Simulation summary

When Ru6Zn5P (space group Immm) is calculated with GGA-PBEsol, the volume is 13 Å³/atom.
We ran HSE12s on ZrTi2MoZn2 (space group Cmmm) and found that its volume is 17 Å³/atom.
We ran PET-OMAD-S (machine-learned potential) on CaLaAuCd (space group F-43m) and found that its volume is 26 Å³/atom.
When C2H5N11O2 (space group P-1) is calculated with HSE06+D3, the theoretical band gap is 3.3 eV.
We ran HISS on InFeGaF6 (space group C2) and found that its largest spin moment on one atom is 3.645 μB.
We ran HSE on a two-dimensional crystal of In2Si2P3Br3 (remark: doubtful) and found that its ionization energy is 6.2 eV.
When Fe2Sn (space group P-3m1) is calculated with rMGGAC, the net magnetic moment is 1.8 μB/atom.
When TiMo3Al8 (space group Pm) is calculated with MS-B86bl, the density of states within about 0.4 eV of the Fermi level is 0.529 states/eV per atom.
When OsO4 (space group I-42m) is calculated with rev-vdW-DF2, the bulk modulus is 11 GPa.
We ran PET-MAD-S 1.6 (machine-learned potential) on Ta2Mo2CN3 (space group P3m1) (-1% uniaxial strain along [0001]) and found that its volume is 11 Å³/atom.
When SrHSeBr (space group P63mc) is calculated with r2SCANh, the theoretical smallest direct gap is 4.493 eV.
We ran rMS-RPBEl on Cs2Sr2PAs (space group P4mm) and found that its hole mass (harmonic mean over directions) is 1.038 m_e.
We ran GGA-PBEsol on Rb2LiNiF6 (space group Fm-3m) (collinear AFM, moments changing sign from one (111) plane to the next) (remark: doubtful) and found that its density of states within about 0.4 eV of the Fermi level is 0.291 states/eV per atom.
We ran r²SCAN on Na2TeO4 (space group I4/mmm) and found that its formation energy is -1.5 eV/atom. In experiments on Na2TeO4 (phase not stated), the formation enthalpy is -313 kcal/mol (298 K).
When Mg2Ni2Al (space group Immm) is calculated with GGA-PBEsol, the density of states within about 0.2 eV of the Fermi level is 0.443 states/eV per atom.
When Zr2Cr2AlC3 (space group P63/mmc) (in the Ti2Cr2AlC3 lattice) is calculated with PBEsol+DMFT, the largest lasting moment of a d shell in the paramagnet is 0.421 μB, the largest instantaneous moment of a d shell is 1.917 μB and the mass enhancement of the quasiparticles is 1.347.
When Co5Ni4 (space group I4/mmm) (shear strain of +1.5% between the [001] and [110] directions) is calculated with BEEF-vdW, the theoretical band gap is 0.0 eV.
We ran HSE on WAl5 (space group R32) (-1% biaxial strain parallel to (10-10)) and found that its theoretical band gap is 0.0 eV.
We ran DFT-LDA on Pd5Ag2Te (space group I4mm) and found that its density of states within about 0.2 eV of the Fermi level is 0.490 states/eV per atom.
When Ag8Ga (space group I4/mmm) is calculated with MACE-MPA-0 (machine-learned potential) (remark: without LO-TO splitting), the highest zone-center phonon frequency is 132 cm-1.
We ran r²SCAN on CrRh4NiAl2 (space group P4/mmm) (in the CrRh4NiGa2 lattice) and found that its net magnetic moment is 0.6 μB/atom.
When SnMoS4 (space group Pmma) (+1.6% biaxial (010) strain at constant perpendicular cell length) is calculated with optB88-vdW, the theoretical band gap is 0.0 eV.
We ran HSE06+D3 on C2H3P (space group Cmc21) (pressurized to 4.5 GPa) and found that its change in volume is -29.16 %.
When XeF2 (space group I4/mmm) (uniaxial [001] strain of -1.5%) is calculated with rVV10, the hole mass (harmonic mean over directions) is 1.393 m_e, the energy relative to the unstrained cell is 0.741 meV/atom and the uniaxial stress, positive in tension is -0.780 GPa.
When Ag2SnSe2Te (space group Cmc21) is calculated with mBJ, the theoretical smallest direct gap is 0.686 eV.
We ran OFR2 on Au2Si (space group Fm-3m) and found that its volume is 18 Å³/atom.
When ZnAlNO (space group Pmc21) is calculated with HSE, the volume is 11 Å³/atom.
When MnCoNbSi2 (space group I-4m2) is calculated with HSE12s (remark: not the ground state), the theoretical band gap is 0.0 eV.
We ran r²SCAN on W2Mn3Co (space group R-3m) and found that its density is 13.59 g/cm³, its mean distance to the nearest neighbour is 2.452 Å, its lattice constant a is 4.612 Å, its lattice constant c is 11.77 Å and its mean distance from the W site to its 16 nearest neighbours is 2.773 Å.
We ran GGA-PBEsol on La4RhAg2In (space group R-3m) and found that its density of states within about 0.2 eV of the Fermi level is 0.739 states/eV per atom.
We ran HSE12s on Nb11Ta (space group Cmmm) and found that its theoretical band gap is 0.0 eV.
When Sb4GaP3As2 (space group Cm) (in the In4GaP3As2 lattice) is calculated with GGA-PBEsol, the mean distance to the nearest neighbour is 2.498 Å and the mean distance from the Sb site to its 4 nearest neighbours is 2.683 Å.